DFT results

According to optB88-vdW//rev-vdW-DF2, the elementary step cyclo[CCH₂CHCHCCH₂CHCH]* + O* -> cyclo[CCH₂CHCHCCHCHCH]* + OH* on the Rh(100) surface (remark: the same calculation in rev-vdW-DF2 missed its lab check; a lower path, on which other bonds change too, may exist) has an energy barrier measured from the isolated adsorbed reactants of 1.07 eV.